First-principles data

Co(ClO2)(ClO4)Cl (P21/m) was studied in r²SCAN+U, where its E$_{f}$ equals -0.26 eV per atom. Within r²SCAN+rVV10, Rb2PdSb2 (Cmcm) (no spin) is found to have an E$_{f}$ of -0.44 eV per atom. Within DFT-PBEsol, Cu$_{2}$P$_{2}$O$_{7}$ (C2/m) is found to have an E$_{f}$ of -1.61 eV per atom. Li$_{3}$CuO$_{3}$ (P4$_{2}$/mnm) was studied in DFT-r2SCAN, where its E$_{f}$ equals -1.63 eV per atom. LiEuCl$_{3}$ (Cmcm) was studied in DFT-r2SCAN, where its E$_{f}$ equals -2.47 eV per atom. Within DFT-r2SCAN, Na$_{3}$VO$_{3}$Se (R3c) is found to have an E$_{f}$ of -2.07 eV per atom. IrAu3Zn4 (Pmm2) was studied in DFT-r2SCAN, where its E$_{f}$ equals -0.22 eV per atom. Within DFT-r2SCAN, Zr$_{4}$Ir$_{4}$Si$_{7}$ (I4/mmm) is found to have an E$_{f}$ of -0.92 eV per atom. Within HSE06+D3, BaGeOTeS (P212121) is found to have an E$_{f}$ of -1.61 eV per atom. K$_{2}$InH$_{2}$(BH$_{4}$) (P2$_{1}$/m) was studied in DFT-r2SCAN, where its E$_{f}$ equals -0.33 eV per atom. ThCI (C2/m) was studied in r²SCAN+rVV10, where its E$_{f}$ equals -1.03 eV per atom. YTi$_{3}$Pt (P4/nmm) was studied in optB86b-vdW, where its E$_{f}$ equals -0.49 eV per atom. Within r²SCAN+U, KSrWMoO$_{6}$ (F$\bar{4}$3m) is found to have an E$_{f}$ of -2.50 eV per atom. Ba$_{3}$Mn$_{2}$As$_{2}$Te$_{2}$ (I4/mmm) was studied in DFT-r2SCAN, where its E$_{f}$ equals -1.42 eV per atom. Within DFT-r2SCAN, GdRuAl$_{4}$ (Cmcm) is found to have an E$_{f}$ of -0.52 eV per atom. VO (P$\bar{6}$2m) was studied in DFT-HSE06, where its E$_{f}$ equals -2.23 eV per atom. Measurements on VO (face-centred cubic, NaCl type, Fm-3m) find a formation enthalpy of -432 kJ/mol (298 K). CaNiC (P4$_{2}$/mmc) was studied in DFT-r2SCAN, where its E$_{f}$ equals -0.04 eV per atom. CsCu$_{2}$Br$_{3}$ (Cmcm) was studied in r²SCAN+rVV10, where its E$_{f}$ equals -0.93 eV per atom. Within DFT-PBE, EuMoN$_{2}$ (P6$_{3}$/mmc) is found to have an E$_{f}$ of -0.76 eV per atom. Within DFT-r2SCAN, K$_{2}$ThIrO$_{6}$ (Fm$\bar{3}$m) is found to have an E$_{f}$ of -2.13 eV per atom. Ag$_{5}$Cu$_{3}$S$_{4}$ (P2/m) was studied in r²SCANh, where its E$_{f}$ equals -0.20 eV per atom. GePN$_{3}$ (C2/c) was studied in r²SCAN+rVV10, where its E$_{f}$ equals -0.29 eV per atom. Mo2(OH)Cl5 (Pm) was studied in r²SCAN+rVV10, where its E$_{f}$ equals -1.24 eV per atom. NbMoO$_{4}$ (I4$_{1}$md) was studied in DFT-r2SCAN, where its E$_{f}$ equals -2.43 eV per atom. Within r²SCAN+U, LiMgFeF$_{6}$ (P312) is found to have an E$_{f}$ of -3.12 eV per atom. Within DFT-r2SCAN, Os4Be2Si3 (Cmmm) is found to have an E$_{f}$ of -0.37 eV per atom. Within DFT-HSE06, KGa(SO4)2 (P-3) is found to have an E$_{f}$ of -1.70 eV per atom. Th4Pa3Ru3 (P63mc) was studied in DFT (LDA), where its E$_{f}$ equals -0.30 eV per atom. Within r²SCAN+U, MnO$_{2}$ (C2/m) is found to have an E$_{f}$ of -1.78 eV per atom. When MnO2 (pyrolusite, β, P42/mnm) is measured, the formation enthalpy is -520.03 kJ/mol. Within r²SCAN+U+rVV10, MnPoBr$_{6}$ (P$\bar{3}$1c) is found to have an E$_{f}$ of -0.80 eV per atom. Within r²SCAN+rVV10, U$_{2}$ScSb$_{3}$As$_{2}$ (I4/mmm) is found to have an E$_{f}$ of -0.85 eV per atom. Within DFT-PBE, MgIn$_{3}$ (R$\bar{3}$m) is found to have an E$_{f}$ of -0.03 eV per atom.